Within PET-OMat-S (machine-learned potential), PMCA copper zinc tin sulfide is found to have a ΔE (vs. I-4 phase) of 2.20 meV/atom.